Simulation summary

* double perovskite strontium aluminum tantalate, 10 GPa: GGA-PBEsol Poisson's ratio (Hill average) 0.254, longitudinal speed of sound in a polycrystal 7.553 km/s, transverse speed of sound in a polycrystal 4.335 km/s, elastic Debye temperature 640.7 K
* SrPt<sub>2</sub>Hg<sub>3</sub> (space group P6/mmm): r²SCAN lowest optical phonon at the zone centre (negative if imaginary) 10.27 cm⁻¹
* ordered Sn<sub>0.75</sub>Si<sub>0.25</sub> (space group Pmma): GGA-PBEsol formation energy 0.10 eV per atom
* ordered Ga<sub>0.4</sub>Al<sub>0.6</sub>N (space group Imm2): r²SCAN volume 10.8 Å³ per atom